{"formula": "Mg₇In₁₂Sn", "sg": "R-3", "xc": "r²SCAN", "mean net atomic charge of Mg from Bader analysis [e]": 1.43, "mean net atomic charge of In from Bader analysis [e]": -0.71, "mean net atomic charge of Sn from Bader analysis [e]": -1.49}
{"formula": "gamma-NH₄Br", "xc": "r2SCAN+rVV10", "mean net atomic charge of N from Bader analysis [e]": -1.17, "mean net atomic charge of H from Bader analysis [e]": 0.48, "mean net atomic charge of Br from Bader analysis [e]": -0.75}
{"formula": "HfPd₂Pt", "sg": "I4/mmm", "xc": "r²SCAN", "mean net atomic charge of Hf from Bader analysis [e]": 1.88, "mean net atomic charge of Pd from Bader analysis [e]": -0.48, "mean net atomic charge of Pt from Bader analysis [e]": -0.91}
{"formula": "Ti3RhN", "sg": "Pm-3m", "xc": "r²SCAN", "mean net atomic charge of Ti from Bader analysis [e]": 1.44, "mean net atomic charge of Rh from Bader analysis [e]": -2.33, "mean net atomic charge of N from Bader analysis [e]": -2.00}
{"formula": "C11H6ClMnO4S", "sg": "P-1", "xc": "r2SCAN+rVV10", "mean net atomic charge of Mn from Bader analysis [e]": 1.08, "mean net atomic charge of H from Bader analysis [e]": 0.07, "mean net atomic charge of C from Bader analysis [e]": 0.35, "mean net atomic charge of O from Bader analysis [e]": -1.20, "mean net atomic charge of S from Bader analysis [e]": -0.34, "mean net atomic charge of Cl from Bader analysis [e]": -0.24}
{"formula": "CaTiIr₂Ga", "sg": "I-4m2", "xc": "r²SCAN", "mean net atomic charge of Ca from Bader analysis [e]": 1.42, "mean net atomic charge of Ti from Bader analysis [e]": 1.44, "mean net atomic charge of Ir from Bader analysis [e]": -1.61, "mean net atomic charge of Ga from Bader analysis [e]": 0.36}
{"formula": "Fe6CoAl", "sg": "Cmmm", "xc": "r²SCAN", "mean net atomic charge of Fe from Bader analysis [e]": -0.16, "mean net atomic charge of Co from Bader analysis [e]": -0.28, "mean net atomic charge of Al from Bader analysis [e]": 1.26}
{"formula": "K₃Ac₃HfS₈", "sg": "R-3m", "xc": "r2SCAN+rVV10", "mean net atomic charge of K from Bader analysis [e]": 0.82, "mean net atomic charge of Ac from Bader analysis [e]": 2.06, "mean net atomic charge of Hf from Bader analysis [e]": 2.29, "mean net atomic charge of S from Bader analysis [e]": -1.37}